DFT (PBEsol) predicts that ordered MnP₀.₅As₀.₅ (space group Pmn2₁) has a net magnetic moment of 0.72 μB/atom.